First-principles data

Experimentally, CuBr (F-43m) has an electron mass of 0.28 m_e. We ran PBE on γ-CuBr (F-43m) and found that its CBM effective mass is 0.13 mₑ.
When Mg14GaSb (P-6m2) is calculated with PBE, the E_f is 0.0 eV/atom.